Crystal	Symmetry	System	Method	Remark	Surface energy per unit area [J m⁻²]
tetragonal Cs$_2$SnBr$_4$I$_2$(100) surface	I4/mmm, #139	15.9 Å slab	PET-OMat-S+D3(BJ) (machine-learned potential)	-	0.16
rhombohedral Zn$_2$STe(11$\bar{2}$0) surface	R3m, #160	6.1 Å slab	PBEsol	-	0.34
monoclinic CdPbAsP(010) surface	Cc, #9	4.3 Å slab	WC	doubtful: it includes the strain energy of another functional's geometry	0.51
orthorhombic La$_2$Cu$_2$O$_5$(100) surface	Pbam, #55	10.8 Å slab	HSE03	doubtful: it includes the strain energy of another functional's geometry	1.40
Sc2Se3	Fddd	(001) surface, 17.1 Å film	HSE06	-	0.44
WFePt2	I4/mmm	(100) surface, 7.5 Å film	MS-B86bl	doubtful: it includes the strain energy of another functional's geometry	2.68
K2MgGeS4	C2	(100) surface, 10.6 Å film	HSE06	-	0.31
marcasite-type osmium ditelluride(100) surface	-	21.1 Å slab	PET-MAD-S 1.6 (machine-learned potential)	-	1.60
tetragonal Sr$_2$Ti$_2$AsSbOF$_2$(100) surface	I4mm, #107	8.1 Å slab	SevenNet-0 (machine-learned potential)	-	0.69
CaZnAs	C2/m	(010) surface, 6.3 Å film	HSE12s	doubtful: it includes the strain energy of another functional's geometry	0.66
WCu4Al3	P4/mmm	(110) surface, 3.9 Å film	r2SCAN	-	1.41
rhombohedral BaSrTe$_2$(10$\bar{1}$0) surface	R$\bar{3}$m, #166	8.3 Å slab	PET-OMat-S (machine-learned potential)	-	0.62
tetragonal YRe$_4$Si$_2$(001) surface	P4$_2$/mnm, #136	8.2 Å slab	HSE12s	doubtful: it includes the strain energy of another functional's geometry	3.16
tetragonal Ag$_2$CuInS$_4$(100) surface	I$\bar{4}$, #82	14.0 Å slab	r²SCAN+D3(BJ)-ATM	doubtful: it includes the strain energy of another functional's geometry	0.56
monoclinic Nb$_2$W$_2$Mo$_3$(100) surface	C2/m, #12	9.9 Å slab	PBEsol	-	3.40
monoclinic Na$_5$H$_4$F(100) surface	C2/m, #12	9.7 Å slab	PBEsol	-	0.73
CaRhN	P4/mmm	(110) surface, 12.6 Å film	PET-MAD-S 1.6 (machine-learned potential)	-	0.82
ZnSiO3	Pnma	(001) surface, 9.6 Å film	rigid-ion Morse (force field)	-	1.80
AgAlO2	Pna21	(100) surface, 13.4 Å film	MACE-MPA-0 (machine-learned potential)	-	0.98
half-Heusler ZrNiBi(110) surface	-	8.8 Å slab	HSE06	doubtful: it includes the strain energy of another functional's geometry	0.98
tetragonal LaFeCN(100) surface	P4/nmm, #129	9.0 Å slab	WC	doubtful: it includes the strain energy of another functional's geometry	1.91
trigonal YCr$_2$O$_6$(11$\bar{2}$0) surface	P$\bar{3}$1m, #162	9.8 Å slab	PET-OMat-S (machine-learned potential)	-	0.33
monoclinic PtGaS(100) surface	P2$_1$, #4	11.0 Å slab	r2SCAN	-	0.56
monoclinic Ni$_2$AlP(010) surface	P2$_1$/c, #14	13.6 Å slab	PBEsol	-	1.69
ZrMo2SiC4	P3m1	(11-20) surface, 8.5 Å film	PBEsol	-	2.17
monoclinic KNaTl$_2$O$_2$(010) surface	Cm, #8	7.1 Å slab	SOGGA	doubtful: it includes the strain energy of another functional's geometry	0.27
tetragonal WRhPtNi(100) surface	I$\bar{4}$m2, #119	9.5 Å slab	PBEsol	-	3.10
hexagonal Pt$_5$Ni(10$\bar{1}$0) surface	P$\bar{6}$2m, #189	4.1 Å slab	PET-OMat-S (machine-learned potential)	-	1.95
tetragonal IrAl$_3$(100) surface	P4$_2$/mnm, #136	16.3 Å slab	PBEsol	-	2.04
tetragonal Fr$_2$SnI$_4$(100) surface	I4/mmm, #139	6.1 Å slab	PET-MAD-S 1.6 (machine-learned potential)	-	0.12
tetragonal Sc$_2$MoO$_6$(001) surface	P4$_2$/mnm, #136	18.5 Å slab	r²SCAN+D3(BJ)-ATM	-	1.59
tetragonal Pd$_3$CuGa$_2$(110) surface	P4/mmm, #123	6.6 Å slab	MACE-MPA-0 (machine-learned potential)	-	0.87